Computed values

crystal; space group; theory; remark; energy relative to the F-43m structure [meV/atom]
TaNiGa; #63; rSCAN; doubtful: it includes the strain energy of another functional's geometry; 76.90
NiZnAs; P4/nmm; HSE12s; doubtful: it includes the strain energy of another functional's geometry; -11.55